r2SCAN with HSE06 band edges gives N substituting for O (N_O) in beta-TeO3 a (2+/3+) level relative to the valence band maximum of 1.07 eV, a (2+/3+) level's depth below the conduction band minimum of 1.86 eV, a (−/0) level relative to the valence band maximum of 2.85 eV and a (−/0) level's depth below the conduction band minimum of 0.08 eV.
r2SCAN with HSE06 band edges gives C on N's site in InGaN2 (Pmc21) (site 2a at 0 0.18 0.6) (remark: further charges may be stable) a (−/0) level relative to the valence band maximum of 0.61 eV and a (−/0) level's depth below the conduction band minimum of 0.97 eV.